Simulation summary

Al2Ti (space group Cmmm), Ti randomly substituted for Al, defect concentration 9% on the Al sublattice, 6.2 per 100 sites overall, FM starting configuration, frozen lattice, orientationally averaged
functional: LDA + Kubo-Greenwood on PBEsol geometries
remark: relaxed without spin
residual resistivity of one spin channel alone (spin parallel to the starting moments): 270 μΩ cm
residual resistivity of one spin channel alone (spin antiparallel to the starting moments): 270 μΩ cm

Co35Mo65 (amorphous), melt-quenched, ferromagnetic initial moments, static lattice
functional: PBEsol + Kubo-Greenwood
remark: this method missed its lab check on glasses; a learned potential made the glass
residual resistivity of one spin channel alone (spin parallel to the starting moments): 210 μΩ cm
residual resistivity of one spin channel alone (spin antiparallel to the starting moments): 210 μΩ cm

Cr3Si (amorphous), melt-quenched, ferromagnetic initial moments, static lattice
functional: r2SCAN + Kubo-Greenwood on PBEsol geometries
remark: the same calculation in PBEsol missed its lab check on glasses; from only one cell; some moments ended antiparallel, which may not be the lowest order; this functional tends to overestimate metals' moments; a learned potential made the glass
residual resistivity of one spin channel alone (spin parallel to the starting moments): 360 μΩ cm
residual resistivity of one spin channel alone (spin antiparallel to the starting moments): 350 μΩ cm

CoSi (space group P213), N atoms randomly occupying interstitial sites, 3.1 per 100 host sites, ferromagnetic initial configuration, static lattice, directionally averaged
functional: PBEsol + Kubo-Greenwood
remark: not checked against measurements; unreliable and perhaps mostly an artifact, as the method gives even the perfect crystal a sizable resistivity; the host has few or slow carriers, so it may be off severalfold
residual resistivity of one spin channel alone (spin parallel to the starting moments): 770 μΩ cm
residual resistivity of one spin channel alone (spin antiparallel to the starting moments): 770 μΩ cm

Ru2Al3 (space group I4/mmm), chemical (antisite) disorder, long-range order 0.75, with 1 for full order and 0 for random, initialized ferromagnetically, frozen ions, averaged over crystal directions
functional: r2SCAN + Kubo-Greenwood on PBEsol geometries
remark: not checked against measurements; the true value may be far higher, owing to localization; some moments ended antiparallel, which may not be the lowest order; this functional tends to overestimate metals' moments; relaxed without spin
residual resistivity of one spin channel alone (spin parallel to the starting moments): 640 μΩ cm
residual resistivity of one spin channel alone (spin antiparallel to the starting moments): 660 μΩ cm